First-principles data

When amorphous In47Zn30W14Sn9 oxide is calculated with r2SCAN+rVV10 (remark: a learned potential made the glass), the density ρ is 6.661 g/cc, the Young's modulus is 93.700 GPa, the average number of nearest neighbors per cation is 5.288, the bond length averaged over all bonds is 2.070 Å and the formation energy per atom (E_form) is -1.837 eV atom⁻¹.